DFT results

[PBEsol ΔSCF on r²SCAN+rVV10 geometries] hydroxylated monoclinic HfO2(001), with 7.6 bridging OH per nm², N atom (bonded to 2 C and Hf, and to Hf of the surface) of intact adsorbed HfCp(NMe2)3, coverage 0.95 per nm² (remark: not checked against measurements; partly dissociated, with a bond stretched by over 18%; at best metastable, as a reacted form is lower): core-level N 1s binding-energy shift (relative to N bonded to 2 C and Hf in gaseous HfCp(NMe2)3, a mean over 3 such atoms) = -0.35 eV
[r²SCAN ΔSCF on r²SCAN+rVV10 geometries] GaN(10-10), with one F on each top Ga and one H on each top N, N atom (in C8H25HfN4; bonded to H, 2 C and Hf; donating an H bond to N) of reacted Hf(NMe2)4 (turned into C8H25HfN4 (with H from the slab, on F)), 1.01 nm⁻² coverage (remark: not checked against measurements; other products may be lower): core-level N 1s binding-energy shift (relative to N bonded to 2 C and Hf in gaseous Hf(NMe2)4) = 2.44 eV, initial-state part of the N 1s shift (relative to N bonded to 2 C and Hf in gaseous Hf(NMe2)4) = 3.00 eV, final-state (screening) part of the N 1s shift (relative to N bonded to 2 C and Hf in gaseous Hf(NMe2)4) = -0.56 eV